Within PBEsol on HSE06 geometries, a pair made of Ga incorporated on the Al sublattice and Li incorporated on the Al sublattice (GaAl–LiAl) in AlN (charge 0, spin 1, about Cs symmetry, nucleus: Ga with 4 N at 1.92 to 1.95 Å, part of the defect, 3.17 Å from the atom with the most spin) (remark: the isotropic part lacks core polarization) is found to have an isotropic ⁶⁹Ga hyperfine coupling a of -33.8 MHz and an axial ⁶⁹Ga hyperfine coupling b (A∥ = a + 2b) of -1.25 MHz. La on Hf's site in a stack of monoclinic HfO2(010) between Mo(110) electrodes (8.0 Å from the electrode's outer plane at interface 1, in the monoclinic HfO2, at a site bonded to 7 O, 9.4×10¹³ per cm²) was studied in DFT-HSE06 (remark: one site in one model; a hybrid's energy for a metal is a doubtful reference; not checked against measurements), where its formation energy at the electrode's Fermi level (against double hcp La and hcp Hf) equals 0.90 eV. A surface O atom (bonded to 3 Ti; accepting an H bond from N; 0.1 Å below the adsorbate-free surface's top heavy atom; one of 3 alike) beside reacted Hf(NEtMe)4 (turned into C12H35HfN4 (with H3 from the slab, on O)) on TiN(111) with a complete O monolayer at the would-be N positions and 1/3 ML of H bound to O (0.62 nm⁻² coverage) was studied in r2SCAN on r2SCAN+rVV10 geometries (remark: an idealized termination; other products may be lower), where its Bader charge of O (ground state) equals -1.27 e and its range of the initial-state O 1s shifts over the like atoms (highest less lowest) equals 0.09 eV. Within r2SCAN on HSE06 geometries, a pair made of C incorporated on the Al sublattice and Mg incorporated on the Al sublattice (CAl–MgAl) in sapphire (Al2O3) (charge +2, spin 1, about C1 symmetry, nucleus: Al with 6 O at 1.79 to 2.01 Å, 3.3 Å from the atom with the most spin) is found to have a quadrupole coupling eQVzz/h of ²⁷Al of -4.19 MHz and a net spin on the atom (in its Voronoi cell) of -0.008 electrons.